DFT results

We ran LAK on r2SCAN geometries on an O atom (bonded to 2 In, 1 Ga and 1 Zn; 2.79 Å from the defect) at interstitial H (charge +1; as a hydroxyl; nearest metals Ga at 2.3 Å, Zn at 2.4 Å, Ga at 2.8 Å, In at 3.1 Å and Zn at 3.2 Å) in amorphous multicomponent oxide with In, Ga and Zn cations in a mole ratio of 4:2:3 (remark: such values missed their lab check; a learned potential made the glass; the sign means little, as η is near 1) and found that its ¹⁷O quadrupolar coupling constant C_Q is -2.96 MHz.
When an O atom (bonded to 1 In and 2 Ga at 1.84 to 2.19 Å) in amorphous In-Ga-Zn oxide (In:Ga:Zn = 2:2:1) (defect-free, quenched sample 5) is calculated with r2SCAN with semicore states (remark: such values missed their lab check; a learned potential made the glass), the ¹⁷O quadrupolar coupling constant C_Q is 5.40 MHz.
When an O atom (bonded to 1 In, 1 Ga and 1 Zn at 1.81 to 2.14 Å) in amorphous In-Ga-Zn oxide (In:Ga:Zn = 3:1:2) (defect-free, quenched sample 3) is calculated with DFT (r2SCAN) (remark: such values missed their lab check; a learned potential made the glass), the ¹⁷O quadrupolar coupling constant C_Q is 4.99 MHz and the quadrupolar asymmetry is 0.60.
When an O atom (bonded to 1 In, 1 Ga and 1 Zn at 1.81 to 2.06 Å) in low-density non-crystalline InGaZnO4 (mass density 4.75 g/cm³) (quenched sample no. 6, free of defects) is calculated with HSE06 on r2SCAN geometries (remark: such values missed their lab check; a learned potential made the glass), the ¹⁷O quadrupolar coupling constant C_Q is 6.59 MHz.
When an O atom (bonded to 2 In and 2 Zn at 1.98 to 2.27 Å) in amorphous multicomponent oxide with In, Ga and Zn cations in a mole ratio of 5:1:6 (quenched sample no. 3, free of defects) is calculated with HSE06 on r2SCAN geometries (remark: such values missed their lab check; a learned potential made the glass; the sign means little, as η is near 1), the ¹⁷O quadrupolar coupling constant C_Q is 2.79 MHz.
When an O atom (bonded to 1 In and 2 Zn; 3.55 Å from the defect) at interstitial H (charge -1; as a hydroxyl; nearest metals In at 2.5 Å, In at 2.6 Å, Zn at 2.6 Å, Zn at 2.8 Å and In at 2.9 Å) in amorphous multicomponent oxide with In, Ga and Zn cations in a mole ratio of 1:1:2 is calculated with HSE06 on r2SCAN geometries (remark: such values missed their lab check; a learned potential made the glass; metals trap two of the electrons, and in HSE06 such forms are almost never as stable as charge +1), the ¹⁷O quadrupolar coupling constant C_Q is -2.18 MHz.
We ran DFT (r2SCAN) on an O atom (bonded to 4 Zn; 3.84 Å from the defect) at interstitial H (charge +1; as a hydroxyl; nearest metals Zn at 2.5 Å, Zn at 2.7 Å, In at 2.7 Å, Zn at 2.7 Å and Ga at 2.8 Å) in amorphous multicomponent oxide with In, Ga and Zn cations in a mole ratio of 1:3:6 (remark: such values missed their lab check; a learned potential made the glass; includes a lasting rearrangement of the glass) and found that its ¹⁷O quadrupolar coupling constant C_Q is 1.85 MHz and its quadrupolar asymmetry is 0.87.
When an O atom (bonded to 3 In and 1 Zn at 2.03 to 2.30 Å) in a-InZnO (In:Zn = 2:1) (quenched sample no. 1, free of defects) is calculated with DFT (r2SCAN) (remark: such values missed their lab check; a learned potential made the glass; the sign means little, as η is near 1), the ¹⁷O quadrupolar coupling constant C_Q is 3.43 MHz and the quadrupolar asymmetry is 0.95.
When an O atom (bonded to 4 In; 3.06 Å from the defect) at an O vacancy (charge 0; the missing O was bonded to 4 In; nearest metals In at 1.8 Å, In at 2.0 Å, In at 2.6 Å, In at 3.0 Å and In at 3.7 Å) in non-crystalline In2O3 is calculated with DFT (r2SCAN) (remark: such values missed their lab check; a learned potential made the glass; it may ionize in a larger cell), the ¹⁷O quadrupolar coupling constant C_Q is -3.06 MHz and the quadrupolar asymmetry is 0.87.
We ran HSE06 on r2SCAN geometries on an O atom (bonded to 1 Ga and 2 Zn; 2.34 Å from the defect) at an O vacancy holding two H (charge +2; as one H on metal and a hydroxyl; the missing O was bonded to 2 Ga and 1 Zn; nearest metals Ga at 1.4 Å, Zn at 1.9 Å, Ga at 2.3 Å, Zn at 3.6 Å and Zn at 3.6 Å) in amorphous Ga-Zn oxide (Ga:Zn = 1:5) (remark: such values missed their lab check; a learned potential made the glass; includes a lasting rearrangement of the glass) and found that its ¹⁷O quadrupolar coupling constant C_Q is -4.32 MHz.
We ran LAK on r2SCAN geometries on an O atom (bonded to 3 In at 2.06 to 2.18 Å) in amorphous In-Ga-Zn oxide (In:Ga:Zn = 10:1:1) (defect-free, quenched sample 3) (remark: such values missed their lab check; a learned potential made the glass; the sign means little, as η is near 1) and found that its ¹⁷O quadrupolar coupling constant C_Q is 4.17 MHz.
We ran LAK on r2SCAN geometries on an O atom (bonded to 3 In and 1 Ga; 2.67 Å from the defect) at an O vacancy (charge 0; the missing O was bonded to 1 In and 3 Ga; nearest metals In at 1.5 Å, Ga at 1.6 Å, Ga at 2.7 Å, Ga at 2.7 Å and Ga at 3.1 Å) in a-InGaO (In:Ga = 1:1) (remark: such values missed their lab check; a learned potential made the glass; includes a lasting rearrangement of the glass) and found that its ¹⁷O quadrupolar coupling constant C_Q is -1.62 MHz.
We ran DFT (r2SCAN) on an O atom (bonded to 2 In and 1 Ga; 3.38 Å from the defect) at an O vacancy (charge +2; the missing O was bonded to 1 In and 2 Ga; nearest metals In at 1.8 Å, Ga at 1.9 Å, Ga at 2.2 Å, Ga at 3.5 Å and Zn at 3.7 Å) in amorphous multicomponent oxide with In, Ga and Zn cations in a mole ratio of 1:2:1 (remark: such values missed their lab check; a learned potential made the glass; includes a lasting rearrangement of the glass) and found that its ¹⁷O quadrupolar coupling constant C_Q is 4.22 MHz and its quadrupolar asymmetry is 0.81.
We ran HSE06 on r2SCAN geometries on an O atom (bonded to 1 In, 1 Ga and 1 Zn at 1.87 to 2.10 Å) in amorphous In-Ga-Zn oxide (In:Ga:Zn = 3:1:1) (defect-free, quenched sample 4) (remark: such values missed their lab check; a learned potential made the glass) and found that its ¹⁷O quadrupolar coupling constant C_Q is 4.42 MHz.
We ran DFT (r2SCAN) on an O atom (bonded to 3 Ga at 1.85 to 2.01 Å) (the lower in coupling of 2 such) in amorphous Ga2O3 (defect-free, quenched sample 4) (remark: such values missed their lab check; a learned potential made the glass) and found that its ¹⁷O quadrupolar coupling constant C_Q is -2.99 MHz and its quadrupolar asymmetry is 0.83.
When an O atom (bonded to 2 In and 2 Ga at 1.90 to 2.29 Å) in a-InGaO (In:Ga = 2:1) (quenched sample no. 2, free of defects) is calculated with r2SCAN with semicore states (remark: such values missed their lab check; a learned potential made the glass), the ¹⁷O quadrupolar coupling constant C_Q is 3.29 MHz.
We ran HSE06 on r2SCAN geometries on an O atom (bonded to 4 Zn; 2.81 Å from the defect) at an O vacancy holding one H (charge +1; as H on metal; the missing O was bonded to 2 In and 2 Zn; nearest metals Zn at 1.7 Å, In at 2.5 Å, In at 2.7 Å, Zn at 2.8 Å and Ga at 3.1 Å) in amorphous multicomponent oxide with In, Ga and Zn cations in a mole ratio of 5:1:3 (remark: such values missed their lab check; a learned potential made the glass; includes a lasting rearrangement of the glass) and found that its ¹⁷O quadrupolar coupling constant C_Q is 2.45 MHz.
We ran HSE06 on r2SCAN geometries on an O atom (bonded to 2 Ga and 1 Zn; 3.90 Å from the defect) at an O vacancy holding one H (charge +1; as H on metal; the missing O was bonded to 3 Ga; nearest metals Ga at 1.8 Å, Ga at 2.2 Å, Ga at 2.4 Å, Ga at 3.3 Å and Ga at 3.5 Å) in a-GaZnO (Ga:Zn = 5:1) (remark: such values missed their lab check; a learned potential made the glass; the sign means little, as η is near 1) and found that its ¹⁷O quadrupolar coupling constant C_Q is -5.24 MHz.
We ran LAK on r2SCAN geometries on an O atom (bonded to 1 In and 2 Ga; 3.46 Å from the defect) at interstitial H (charge +1; as a hydroxyl; nearest metals Ga at 2.4 Å, Ga at 2.5 Å, In at 2.6 Å, In at 2.9 Å and In at 3.1 Å) in amorphous In-Ga oxide (In:Ga = 1:2) (remark: such values missed their lab check; a learned potential made the glass) and found that its ¹⁷O quadrupolar coupling constant C_Q is 5.04 MHz.
We ran LAK on r2SCAN geometries on an O atom (bonded to 1 In and 2 Zn; 3.38 Å from the defect) at an O vacancy (charge +2; the missing O was bonded to 1 In and 3 Zn; nearest metals Zn at 1.8 Å, Zn at 2.7 Å, In at 3.1 Å, Zn at 3.5 Å and Ga at 3.6 Å) in amorphous multicomponent oxide with In, Ga and Zn cations in a mole ratio of 2:1:2 (remark: such values missed their lab check; a learned potential made the glass; includes a lasting rearrangement of the glass) and found that its ¹⁷O quadrupolar coupling constant C_Q is 3.50 MHz.
We ran LAK on r2SCAN geometries on an O atom (bonded to 2 Ga and 1 Zn at 1.88 to 1.93 Å) in amorphous multicomponent oxide with In, Ga and Zn cations in a mole ratio of 1:3:2 (quenched sample no. 1, free of defects) (remark: such values missed their lab check; a learned potential made the glass) and found that its ¹⁷O quadrupolar coupling constant C_Q is 5.72 MHz.
When an O atom (bonded to 4 Zn; 2.57 Å from the defect) at an O vacancy holding one H (charge +1; as H on metal; the missing O was bonded to 4 Zn; nearest metals Zn at 1.8 Å, Zn at 1.8 Å, Zn at 2.4 Å, Zn at 2.9 Å and Zn at 3.1 Å) in amorphous In-Zn oxide (In:Zn = 1:5) is calculated with HSE06 on r2SCAN geometries (remark: such values missed their lab check; a learned potential made the glass), the ¹⁷O quadrupolar coupling constant C_Q is 2.69 MHz.
When an O atom (bonded to 1 In and 3 Zn; 2.70 Å from the defect) at an O vacancy holding one H (charge +1; as H on metal; the missing O was bonded to 3 In and 1 Zn; nearest metals Zn at 2.0 Å, In at 2.1 Å, In at 2.2 Å, In at 2.7 Å and Zn at 2.8 Å) in a-InZnO (In:Zn = 1:3) is calculated with HSE06 on r2SCAN geometries (remark: such values missed their lab check; a learned potential made the glass; the sign means little, as η is near 1), the ¹⁷O quadrupolar coupling constant C_Q is 2.69 MHz.
We ran HSE06 on r2SCAN geometries on an O atom (bonded to 1 In and 3 Zn; 3.22 Å from the defect) at interstitial H (charge +1; as a hydroxyl; nearest metals Ga at 2.5 Å, Zn at 2.5 Å, Zn at 2.5 Å, Zn at 2.6 Å and Zn at 2.9 Å) in amorphous multicomponent oxide with In, Ga and Zn cations in a mole ratio of 1:1:4 (remark: such values missed their lab check; a learned potential made the glass) and found that its ¹⁷O quadrupolar coupling constant C_Q is 2.20 MHz.